{"formula": "SrYIr₄", "sg": "F4̄3m", "xc": "hybrid DFT (HSE06)", "density of states within about 0.4 eV of the Fermi level [states/eV per atom]": 0.575}
{"formula": "(110) Hf₂MoRu surface", "sg": "P4/mmm", "case": "t_film = 9.1 Å", "xc": "DFT (PBEsol)", "surface energy [J/m²]": 2.53}
{"formula": "Ga₂AlB₂P₅", "sg": "Cm", "xc": "r2SCAN+D4", "volume [Å³ per atom]": 16.3}
{"formula": "Hf4Ir3RhCo4Ga4", "sg": "P-43m", "xc": "DFT (r2SCAN)", "remark": "doubtful: it includes the strain energy of another functional's geometry", "formation energy [eV per atom]": -0.73}